With ωB97M-V/SMD//B3LYP-D4, we obtain for the first intermediate of aqueous Br₂-driven oxidation of the Al-N bond of Al(OH)₂(H₂O)-NH₂, an AlN cluster model (3 further explicit waters, etchant at 1 mol/L, multistep oxidation; at this point: with the bond whole and no new group other than water on the metal) an Al–N(leaving group) Wiberg bond index of 0.40, an IAO atomic charge at the Al centre of 1.49 e and an IAO charge on the leaving N of -0.80 e.

Calculations on the second transition state in the aqueous cleavage of the Al-N bond of AlCl2(H2O)-NHAl(OH)2(H2O) (a cluster model of AlN) by H2O2 (keeping its O-O bond) (3 further explicit waters, etchant at 1 mol/L, a path on which the metal first binds the new group; at this point: Al-N breaks) with ωB97M-V/SMD//B3LYP-D4 yield an Al–N(leaving group) Wiberg bond index of 0.09, an IAO atomic charge at the Al centre of 1.21 e and an IAO charge on the leaving N of -1.08 e.

With ωB97M-V/SMD//B3LYP-D4, we obtain for aqueous Al(OH)2(H2O)-NH2 (before any attack on the bond shown by the dash) an Al–N(leaving group) Wiberg bond index of 0.38, an IAO atomic charge at the Al centre of 1.56 e, an IAO charge on the leaving N of -0.83 e, a highest occupied orbital eigenvalue εH of -10.860 eV and a LUMO energy (may be a diffuse state) of 0.547 eV.